Simulation summary

Q: What does ωB97M-V//ωB97X-D3(BJ) give for gaseous BH(NEtMe)⁻ (anion of: (ethylmethylamido)hydridoboron) (remark: the ion is at best metastable)?
A: The GS spin multiplicity is 1.

Q: What does ωB97M-V//ωB97X-D3(BJ) give for gaseous Ni(MeCp)(OH) (name: hydroxo(methylcyclopentadienyl)nickel)?
A: The GS spin multiplicity is 3.

Task: estimate the ωB97M-V//ωB97X-D3(BJ) result for gaseous Bi(OMe)⁺ (cation of: methoxobismuth).
Answer: GS spin multiplicity 2

Task: estimate the ωB97M-V//ωB97X-D3(BJ) result for gaseous Ti(NEt2)2 (name: bis(diethylamido)titanium).
Answer: GS spin multiplicity 3

Q: What does ωB97M-V//ωB97X-D3(BJ) give for gaseous Ir(SiH3)(CO)3 (name: tricarbonyl(silyl)iridium)?
A: The GS spin multiplicity is 1.

Q: What does ωB97M-V//ωB97X-D3(BJ) give for gaseous CoCp(CO)(PH3)⁺ (cation of: carbonyl(cyclopentadienyl)(phosphine)cobalt)?
A: The GS spin multiplicity is 2.

Q: What does ωB97M-V//ωB97X-D3(BJ) give for gaseous P(OH)⁺ (cation of: hydroxophosphorus)?
A: The GS spin multiplicity is 2.

Task: estimate the ωB97M-V//ωB97X-D3(BJ) result for gaseous iPr-amd⁺ (rearranged, cation of: the neutral radical of the N,N'-diisopropylacetamidinato ligand).
Answer: GS spin multiplicity 1

Task: estimate the ωB97M-V//ωB97X-D3(BJ) result for gaseous Bi(NMe2)2⁺ (cation of: bis(dimethylamido)bismuth).
Answer: GS spin multiplicity 1

Q: What does ωB97M-V//ωB97X-D3(BJ) give for gaseous WBr4 (name: tungsten tetrabromide)?
A: The GS spin multiplicity is 3.

Q: What does ωB97M-V//ωB97X-D3(BJ) give for gaseous TiCpCl⁻ (anion of: chloro(cyclopentadienyl)titanium) (remark: a ground state's spin is unsure)?
A: The GS spin multiplicity is 4.

Q: What does ωB97M-V//ωB97X-D3(BJ) give for gaseous CrOF⁺ (cation of: fluorooxochromium)?
A: The GS spin multiplicity is 3.

Q: What does ωB97M-V//ωB97X-D3(BJ) give for gaseous Sn(OMe)⁻ (anion of: methoxotin)?
A: The GS spin multiplicity is 3.

Task: estimate the ωB97M-V//ωB97X-D3(BJ) result for gaseous Ru(PH3)⁺ (cation of: (phosphine)ruthenium).
Answer: GS spin multiplicity 4

Q: What does ωB97M-V//ωB97X-D3(BJ) give for gaseous Mo(EtCp)H2⁻ (anion of: (ethylcyclopentadienyl)dihydridomolybdenum) (remark: a ground state's spin is unsure)?
A: The GS spin multiplicity is 5.

Task: estimate the ωB97M-V//ωB97X-D3(BJ) result for gaseous MoCpH2 (name: (cyclopentadienyl)dihydridomolybdenum).
Answer: GS spin multiplicity 4